First-principles data

- SrPb2Ge2O7 [R-3c], temperature: 300: Boltzmann equation in PET-MAD, on a structure that the potential relaxed and DFT didn't mean relative phonon linewidth at 300 K (BTE, machine-learning potential) 9.97 %
- Bi3 La1 Nb2 O11 Pb1 Te1 [C2/m, monoclinic], (001) slab: r2SCAN meta-GGA surface formation energy 0.6 J/m²
- Ga3 In4 N7 [P3₁, trigonal], temperature: 600, bands: hse06, carriers: holes, doping: 19: AMSET without the carriers' screening of phonons (r²SCAN's bands fitted to HSE06's, with spin-orbit coupling) p-type Seebeck coefficient S (10¹⁹ cm⁻³, 600 K, AMSET) 480 uV/K, AMSET-calculated p-type power factor maximized over carrier concentration at 600 K 19.9 μW/(cm K²), AMSET best-axis power factor S²σ at optimal hole doping at 600 K 22.4 μW/(cm K²), p-type power factor anisotropy at 600 K (AMSET, best-axis peak over worst-axis value at the same doping) 1.2, p-type zT_max at 600 K for an assumed κ_lat 0.85
- In1 Pb2 Se4 Tl1 [Cmmm, orthorhombic]: r2SCAN meta-GGA static dielectric constant 83
- Na1 O2 Y1 [R-3m, rhombohedral]: r2SCAN meta-GGA bulk modulus 90 GPa
- Al3 Nb1 O6 [P6₃/mmc, hexagonal]: r²SCAN+rVV10 mean atomic volume 10 Å³/atom
- Hf2Al4C5 [R-3m]: r²SCAN+D4 G-modulus 145 GPa, Young's modulus 350 GPa
- Cr1 Ge2 [I4/mmm, tetragonal]: r2SCAN meta-GGA maximum local magnetic moment 2.93 Bohr magnetons, saturation magnetisation μ_0M_s 0.00 T, magnitude of the spin polarisation of the Fermi-level density of states 0.00 %, energy of the lowest non-ferromagnetic order relative to the ferromagnetic state -16 meV per magnetic atom